{"compound": "amorphous Al2O3 with 7.2 OH per nm²", "system": "reaction O-H* + AlMe3 → O-AlMe2* + CH4 (AlMe3 = trimethylaluminium) at a full inhibitor layer of acetic acid (bound by AcOH + OH* → C2H3O2* + H2O; 5.4 per nm²), less one molecule per cell,, 1.11 nm² cell, gas at 10 Pa", "method": "transition-state theory on r²SCAN+rVV10", "remark": "not checked against measurements; an unconfirmed saddle; one patch of a glass that a learned potential made; the reference layer relaxed to a lower form; the slab has a lower form; with estimated vibrations", "Arrhenius activation energy of the reaction from the adsorbed state (250 °C) [eV]": 1.15, "log10 of the prefactor of the reaction from the adsorbed state in s⁻¹ (250 °C)": 13.1, "log10 of the rate constant of the reaction from the adsorbed state in s⁻¹ (250 °C)": 2.0, "log10 of the reverse rate constant in s⁻¹ (250 °C)": -6.4, "log10 of the reaction probability per collision (250 °C)": -3.1}
{"compound": "bare TiN(100)", "system": "reaction Ru(EtCp)(dmpd) → Ru(dmpd)* + EtCp* (Ru(EtCp)(dmpd) = (2,4-dimethylpentadienyl)(ethylcyclopentadienyl)ruthenium) at a full inhibitor layer of butanethiol (bound by BuSH → C4H9S* + ½ H2; 5.6 per nm²), 1.78 nm² cell, gas at 10 Pa", "method": "transition-state theory on r²SCAN+rVV10", "remark": "not checked against measurements; a structure isn't fully relaxed; a surface atom is drawn up, over an unknown barrier; from a constrained structure, not a true saddle; its electronic state is in doubt; the inhibitors move aside, over an unknown barrier; the reference layer relaxed to a lower form; with estimated vibrations", "Arrhenius activation energy of the reaction from the adsorbed state (250 °C) [eV]": 7.73, "log10 of the prefactor of the reaction from the adsorbed state in s⁻¹ (250 °C)": 13.9, "log10 of the rate constant of the reaction from the adsorbed state in s⁻¹ (250 °C)": -60.6, "log10 of the reaction probability per collision (250 °C)": -76.1}
{"compound": "amorphous SiO2 with 4.1 OH per nm²", "system": "reaction [C4H10O3P]* + Ru(tmm)(CO)3 → [C4H10O3P]Ru(tmm)(CO)2* + CO (Ru(tmm)(CO)3 = tricarbonyl(trimethylenemethane)ruthenium) at a full inhibitor layer of butylphosphonic acid (bound by BuPO3H2 + OH* → PC4H10O3* + H2O; 3.4 per nm²), less one molecule per cell,, 1.45 nm² cell, gas at 10 Pa", "method": "transition-state theory on ωB97M-V//r²SCAN+rVV10", "remark": "not checked against measurements; an unconfirmed saddle; one patch of a glass that a learned potential made; the slab has a lower form; with estimated vibrations", "Arrhenius activation energy of the reaction from the adsorbed state (250 °C) [eV]": 1.58, "log10 of the rate constant of the reaction from the adsorbed state in s⁻¹ (250 °C)": -3.3, "log10 of the reverse rate constant in s⁻¹ (250 °C)": 7.0, "log10 of the reaction probability per collision (250 °C)": -14.1}
{"compound": "amorphous Si3N4 with surface densities of 4.3 NH2 and 4.3 NH per nm²", "system": "reaction Ru(tmm)(CO)3 → Ru(tmm)(CO)2* + CO (Ru(tmm)(CO)3 = tricarbonyl(trimethylenemethane)ruthenium) at a full inhibitor layer of CF3COOH (bound by CF3COOH + NH2* → C2O2F3* + NH3; 3.4 per nm²), less one molecule per cell,, A = 1.16 nm², P = 10 Pa", "method": "transition-state theory on HSE06-D3(BJ)//r²SCAN+rVV10", "remark": "not checked against measurements; an unconfirmed saddle; its edge-sharing tetrahedra may be unusually reactive; one patch of a glass that a learned potential made; the slab has a lower form; with estimated vibrations", "Arrhenius activation energy of the reaction from the adsorbed state (250 °C) [eV]": 1.91, "log10 of the rate constant of the reaction from the adsorbed state in s⁻¹ (250 °C)": -4.9, "log10 of the reverse rate constant in s⁻¹ (250 °C)": 6.2, "log10 of the reaction probability per collision (250 °C)": -17.2}
{"compound": "clean W(110) surface", "system": "reaction HfCp(NMe2)3 → C11H22HfN3* + H* (by C-H scission; HfCp(NMe2)3 = (cyclopentadienyl)tris(dimethylamido)hafnium) at a full inhibitor layer of ethanol (bound by EtOH → C2H5O* + ½ H2; 6.7 per nm²), A = 1.48 nm², P = 10 Pa", "method": "transition-state theory on r²SCAN+rVV10", "remark": "not checked against measurements; an unconfirmed saddle; with estimated vibrations", "Arrhenius activation energy of the reaction from the adsorbed state (250 °C) [eV]": 2.30, "log10 of the prefactor of the reaction from the adsorbed state in s⁻¹ (250 °C)": 8.2, "log10 of the rate constant of the reaction from the adsorbed state in s⁻¹ (250 °C)": -14.0, "log10 of the reaction probability per collision (250 °C)": -26.8}
{"compound": "non-crystalline Ta2O5 with 4.7 surface OH groups per square nanometer", "system": "reaction O-H* + HfCl4 → O-HfCl3* + HCl at a full inhibitor layer of (dimethylamino)trimethylsilane (bound by SiMe3(NMe2) + H* → SiC3H9* + C2H7N; 3.9 per nm²), less one molecule per cell,, A = 1.27 nm², P = 10 Pa", "method": "transition-state theory on ωB97M-V//r²SCAN+rVV10", "remark": "not checked against measurements; one patch of a glass that a learned potential made; the slab has a lower form; with estimated vibrations", "Arrhenius activation energy of the reaction from the adsorbed state (250 °C) [eV]": 1.03, "log10 of the rate constant of the reaction from the adsorbed state in s⁻¹ (250 °C)": 3.2, "log10 of the reverse rate constant in s⁻¹ (250 °C)": 11.4, "log10 of the reaction probability per collision (250 °C)": -5.1}
{"compound": "non-crystalline HfO2 with 6.7 surface OH groups per square nanometer", "system": "reaction [CH3O3S]* + HfCp(NMe2)3 → NMe2* + [CH3O3S]Hf(C5H5)(NMe2)2* (HfCp(NMe2)3 = (cyclopentadienyl)tris(dimethylamido)hafnium) at a full inhibitor layer of methanesulfonic acid (bound by MeSO3H + OH* → CH3SO3* + H2O; 4.2 per nm²), A = 1.19 nm², P = 10 Pa", "method": "transition-state theory on r²SCAN+rVV10", "remark": "not checked against measurements; from a constrained structure, not a true saddle; one patch of a glass that a learned potential made; with estimated vibrations", "Arrhenius activation energy of the reaction from the adsorbed state (250 °C) [eV]": 1.98, "log10 of the prefactor of the reaction from the adsorbed state in s⁻¹ (250 °C)": 8.1, "log10 of the rate constant of the reaction from the adsorbed state in s⁻¹ (250 °C)": -10.9, "log10 of the forward rate per site in s⁻¹, ignoring the reverse reaction (250 °C)": -19.6}
{"compound": "bare Cu(111)", "system": "reaction [C4H10O3P]* + MoO2Cl2 → Cl* + [C4H10O3P]MoO2Cl* at a full inhibitor layer of butylphosphonic acid (bound by BuPO3H2 → PC4H10O3* + ½ H2; 5.4 per nm²), less one molecule per cell,, 1.48 nm² cell, gas at 10 Pa", "method": "transition-state theory on optB88-vdW//r²SCAN+rVV10", "remark": "not checked against measurements; from a constrained structure, not a true saddle; the reference layer relaxed to a lower form; the top may be a constrained point on the way into the layer; with estimated vibrations", "Arrhenius activation energy of the reaction from the adsorbed state (400 °C) [eV]": 0.53, "log10 of the rate constant of the reaction from the adsorbed state in s⁻¹ (400 °C)": 8.2, "log10 of the reverse rate constant in s⁻¹ (400 °C)": 5.9, "log10 of the forward rate per site in s⁻¹, ignoring the reverse reaction (400 °C)": -1.2}